1. Sn2Mo2Se7Te (Pm): PBE+D3(BJ) mean distance from the Sn site to its 6 nearest neighbours 2.810 Å
2. Sn₆SSe₅ (P2/m): GGA-PBE mean distance from the Sn site to its 6 nearest neighbours 3.014 Å